crystal	space group	case	measured	method	remark	result
SiGe	P-4m2	+1% biaxial strain in the (100) plane	Si0.5Ge0.5 (alloy, amorphous): optical gap 1.45 eV (film, hydrogenated a-Si,Ge:H, about 50 at.% Ge, glow discharge, Tauc plot)	DFT-r2SCAN	-	calculated band gap 0.55 eV
GaBN2	P-4m2	+1% uniaxial strain along [110]	-	vdW-DF2	doubtful: the result may have an error that comes from the set-up or the analysis	hole mass (harmonic mean over directions) 0.613 m_e